With AM05, we obtain for B1 cadmium selenide (+1.8% [110]/[001] shear strain) a density of states within about 0.2 eV of the Fermi energy of 0.323 states/eV per atom and a mean Fermi speed of 3.997 10⁵ m/s.

With HSE06 hybrid DFT, we obtain for Ca3GeO5 (P-43m) a calculated band gap E_g of 4.1 eV.

Calculations on cubic perovskite thallium manganese fluoride (+1% [001] uniaxial strain) with LDA+U (remark: doubtful) yield a harmonic mean of the directional hole effective masses of 3.330 m_0.

Calculations on RbLiGeF6 (P312) with DFT (PBEsol) yield a calculated minimum direct energy gap of 6.250 eV.

With r2SCAN meta-GGA, we obtain for Cu3Ta2 (No. 139) a lattice constant a of 2.769 angstrom, a c-axis lattice parameter of 18.48 angstrom, a crystal density of 12.95 g/cm³ and a ⟨d_NN⟩ of 2.643 angstrom.

With DFT (PBEsol), we obtain for In3GaP2Bi2 (No. 38) an E_form of 0.0 eV per atom.

Calculations on SnIn2Cu4 (No. 166) (under 3 GPa) with PET-OMAD-S (machine-learned potential) yield a mean atomic volume of 16 A^3/atom.

Calculations on Cu10RuCo (No. 6) with DFT (PBEsol) yield a mean atomic volume of 11 A^3/atom.

With PET-OMat-S (machine-learned potential), we obtain for Co4Fe4SiGe3 (No. 2) a shear modulus (VRH average) of 57.45 GPa, a Hill Young's modulus E_H of 153.6 GPa, a max. Γ phonon freq. (computed cell) of 370.2 cm^-1, an E − E(Pm ordering) of -2.032 meV/atom, a Hill-averaged Poisson ratio of 0.337 and an aggregate compressional wave velocity V_P of 5.282 km/s.

Calculations on Hf2OsPdP2 (P-4m2) with DFT-LDA yield an E_form of -0.7 eV per atom.

With r2SCAN meta-GGA, we obtain for Li2PbGeSe4 (I-42m) a calculated minimum direct energy gap of 2.026 eV.

Calculations on Cu3CoSc4 (No. 25) with MACE-MPA-0 (machine-learned potential) yield a lowest zone-center optical phonon frequency (negative if imaginary) of 37.76 cm^-1.

With HSE06 hybrid DFT, we obtain for Co2Ti5 (No. 15) (under 15 GPa) a mean atomic volume of 14 A^3/atom.

Calculations on Y5N (No. 166) (-2.25% [1-100] uniaxial strain) with PET-OMAD-S (machine-learned potential) yield an E_strain of 3.777 meV/atom and a σ (uniaxial, tension positive) of -2.083 GPa.

With MACE-MPA-0 (machine-learned potential), we obtain for Al2Mg2O5 (No. 194) a compression modulus of 167 GPa.

With HSE06 hybrid DFT, we obtain for In2Pt4Ti3ZrSb2 (No. 5) an E_form of -1.0 eV per atom.